Computed values

| compound | space group | theory | remark | enthalpy of mixing ΔH_mix from the Cm end members Ge3Sn3Si2 and C3Sn3Si2 [meV/atom] |
|---|---|---|---|---|
| GeC2Sn3Si2 | P1 | TPSSh | doubtful: it includes the strain energy of another functional's geometry | 26.41 |